Simulation summary

We ran LDA on HfSn<sub>2</sub>S<sub>2</sub>TeSe<sub>3</sub> (Cm) (remark: doubtful: it includes the strain energy of another functional's geometry) and found that its energy of mixing from HfSn2S2Se4 and HfSn2S2Te4 in the Cm structure is -4.038 meV/atom.